Computed values

Formula	System	Functional	Remark	a (constrained to the monolayer lattice constant a_ML) [Å]	Change in the potential step ΔV = V(vacuum above) − V(vacuum below) [mV]	Switchable 2D sheet polarization (half the size of the change in dipole per area normal to the plane) [pC/m]	Barrier height along the sliding path [meV per unit cell]	Sliding energy barrier per unit area [meV/Å^2]	Theoretical shear strength for interlayer slip [MPa]
bilayer GaS (parallel, AbbA BccB → AbbA CaaC sliding)	vertical pressure P_z = 2 GPa, site labels in bottom-up order, uppercase anions	LDA	not checked against measurements	3.532	79.5	0.352	30.02	2.778	686